DFT results

[GGA-PBEsol] amorphous Al3V (a-Al3V), melt-quenched, begun with parallel moments (remark: a learned potential made the glass): typical V–V NN distance = 2.52 Å, typical V-to-nearest-Al distance = 2.55 Å, typical Al–Al NN distance = 2.62 Å